Within rev-vdW-DF2, Zn-precovered Rh(111) (15.9 Zn per nm²) with adsorbed RhCl(PF3)2 (simulation cell of 1.57 nm² in the surface plane) (remark: this method missed its lab check on clean surfaces; it may split as it lands) is found to have an adsorption energy (negative if bound) of -2.61 eV and a change in adsorption energy from the clean surface (positive if weaker) of 0.72 eV.